DFT results

r2SCAN predicts that a Zn atom (bonded to 3 O; to 4 O without the defect; 1.99 Å from the defect) at an O vacancy (charge 0; the missing O was bonded to 1 In, 1 Ga and 1 Zn; nearest metals Ga at 1.6 Å, In at 1.6 Å, Zn at 2.0 Å, In at 3.3 Å and Zn at 3.4 Å) in amorphous InGaZnO_x (In/Ga/Zn molar ratio 2/1/2) (remark: such values missed their lab check; a learned potential made the glass) has a ⁶⁷Zn NQCC (C_Q) of 27.2 MHz and a quadrupolar asymmetry of 0.81.

PBEsol ΔSCF on r2SCAN+rVV10 geometries gives an N atom (bonded to H and 2 C, and to Ru of the surface) of intact adsorbed HNEtMe on clean Ru(0001) surface (coverage 0.99 per nm²) (remark: its lab check passed, but had no case like this) a N 1s core-level binding energy relative to EF (calibrated against one experimental peak) of 399.76 eV.